First-principles data

the reaction Mo((CH3)3CN)2(N(CH3)2)2* → Mo((CH3)3CN)2(N(CH3)2)* + N(CH3)2* on Si-terminated tetragonal MoSi2(112) precovered with 4.8 CH3 per nm² (1.65 nm² surface supercell) was studied in RPBE//rev-vdW-DF2 (remark: the surface itself rearranges; the layer rearranges into a higher form than its reference, and a lower one may exist; the clean surface was searched harder than the layer; it binds differently on the clean surface), where its energy of the transition state less that on the clean surface, both relative to the gas equals 5.43 eV.

the conversion of adsorbed (CH3)3CNH2 to adsorbed CH3C(CH2)(CH3)NH2 plus adsorbed hydrogen on Ir(111) covered beforehand by 1.9 hfac per nm² (1.61 nm² cell, hfac: hexafluoroacetylacetonate) was studied in RPBE//rev-vdW-DF2 (remark: the clean surface's cell may differ in width), where its energy of the transition state less that on the clean surface, both relative to the gas equals 0.53 eV.

the reaction Ti(N(CH3)2)2Cl2* → Ti(N(CH3)2)2Cl* + Cl* on Si-terminated C54-TiSi2(111) precovered with 5.1 I per nm² (1.36 nm² surface supercell) was studied in optB88-vdW//rev-vdW-DF2 (remark: the same calculation in rev-vdW-DF2 missed its lab check on clean surfaces' barriers; the barrier may be too high, as the path starts above the reactants' lowest state; the layer rearranges into a higher form than its reference, and a lower one may exist; it binds differently on the clean surface), where its energy of the transition state less that on the clean surface, both relative to the gas equals 0.44 eV.

the step (CH3)3CNH2* → CH3C(CH2)(CH3)NH2* + H* on TMM-precovered Ru(0001) (2.9 TMM/nm²) (1.02 nm² cell, tmm: trimethylenemethane) was studied in rev-vdW-DF2 (remark: this method missed its lab check on clean surfaces' barriers; it binds differently on the clean surface), where its energy of the transition state less that on the clean surface, both relative to the gas equals 1.42 eV.

the reaction MoH2Cp2* → MoHCp2* + H* on Mo(110) precovered with 1.7 (Cp) per nm² (1.75 nm² surface supercell) was studied in optB88-vdW//rev-vdW-DF2 (remark: the same calculation in rev-vdW-DF2 missed its lab check on clean surfaces' barriers), where its energy of the transition state less that on the clean surface, both relative to the gas equals 0.50 eV.

Within RPBE//rev-vdW-DF2, the reaction Ru(dmbd)(CO)3* → Ru(CO)3* + dmbd* on Al-terminated RuAl(100) precovered with 16.1 H per nm² (1.61 nm² cell, dmbd: 2,3-dimethylbutadiene) (remark: DFT didn't follow the whole path; the clean surface's value is doubtful; it binds differently on the clean surface) is found to have an energy of the transition state less that on the clean surface, both relative to the gas of -0.46 eV.

the conversion of adsorbed N2O to adsorbed N2 plus adsorbed oxygen on Rh(111) covered beforehand by 1.3 hfac per nm² (1.57 nm² cell, hfac: hexafluoroacetylacetonate) was studied in RPBE//rev-vdW-DF2 (remark: the clean surface's cell may differ in width), where its energy of the transition state less that on the clean surface, both relative to the gas equals 0.18 eV.

Within RPBE//rev-vdW-DF2, NH3* dissociation into NH2* and H* on Si-terminated NbSi2(10-12) with 5.9 preadsorbed N atoms per nm² (1.53 nm² surface supercell) (remark: the layer has a lower arrangement that the search missed; the surface itself rearranges; counts from the reactant's rearranged layer; the top may be too high, as its layer is in a higher form than the reactant's) is found to have an energy of the transition state less that on the clean surface, both relative to the gas of -0.13 eV.